InGaAl8As4P6 (Pm), -0.75% biaxial strain in the (001) plane by r2SCAN meta-GGA -> volume 21.6 Å³ per atom
ZrSnSe2Te2 (P-3m1), +1.5% biaxial strain in the (0001) plane by r2SCAN+rVV10 -> calculated band gap 0.00 eV
C22H12Te4 (P-1) by DFT-LDA -> calculated band gap 0.71 eV
Zr3Pt3Ge2Si (P-62m) by optB88-vdW (remark: doubtful: it includes the strain energy of another functional's geometry) -> formation energy -0.92 eV per atom